Calculated properties

compound, system, theory, remark, result
cyclo[CH2CHCHCHCHCH] adsorbed on Pt(111), -, r2SCAN+rVV10//rev-vdW-DF2, the same calculation in rev-vdW-DF2 missed its lab check, ΔE_form (ref. CH4(g) and H2(g)) 4.60 eV
substitutional chlorine impurity (Cl_O) in amorphous In-Ga-Zn-O of composition In:Ga:Zn = 4:1:1, "O site coordinated by one Ga (2.00 Å), one Zn (2.07 Å) and two In (2.27, 2.30 Å) in the pristine host, Fermi level at CBM, relative to ½Cl2 and ½O2", r²SCAN, a learned potential made the glass; not checked against measurements; one site in one model, formation energy in charge state +1 0.75 eV